Simulation summary

KLa2RuO6 (space group C2/m) / PBEsol+SOC (remark: not the ground state) / net moment: 0.3 μB per atom
CaPtP (space group P-6m2) / LDA / calculated band gap: 0.0 eV
SrCa2Cd3Se6 (space group C2) / r2SCAN / energy of formation: -1.5 eV per atom
CaInGeH (space group P3m1) / LDA / lowest optical phonon at the zone centre (negative if imaginary): 129.6 cm⁻¹
Zn3MoO6 (space group R3), -2% biaxial strain in the (0001) plane / PBEsol / energy relative to the unstrained cell: 7.811 meV/atom / mean in-plane stress, positive in tension: -6.011 GPa
LaAg3Al2 (space group P6/mmm) / rev-vdW-DF2 / density of states within about 0.2 eV of the Fermi level: 0.603 states/eV per atom
Rb2NaLiTe2 (space group P-4m2) / PBEsol / volume: 34 Å³ per atom
W3Mo5 (space group P4mm), on the lattice of Ta3Mo5 / HSE06 (remark: doubtful) / density of states within about 0.2 eV of the Fermi level: 0.406 states/eV per atom
InGaS2Se (space group Cmc21), -2.25% uniaxial strain along [010] / LDA / energy relative to the unstrained cell: 1.419 meV/atom / uniaxial stress, positive in tension: -0.952 GPa
Sc4AlN5 (space group Immm) / r2SCAN / calculated smallest direct gap: 1.180 eV
Be2Sn2P3As (space group C2) / DD-r²SCANH / calculated smallest direct gap: 1.720 eV
magnesium aluminium oxide spinel, -2% biaxial strain in the (110) plane / PBEsol / energy relative to the unstrained cell: 9.856 meV/atom / mean in-plane stress, positive in tension: -8.087 GPa